* YNiAl (P6̄2m): revPBE+D3 ΔH_f -0.60 eV per atom
* LiN₃ (C2/m): MS2 ΔH_f -0.05 eV per atom [observed: formation enthalpy 10.8 kJ/mol (298 K)]
* pyrite-type SiP2 (Pa-3): rVV10 ΔH_f -0.07 eV per atom
* B20 MnSi: HSE06 ΔH_f 0.00 eV per atom [observed: formation enthalpy -14.48 kcal/mol (298 K)]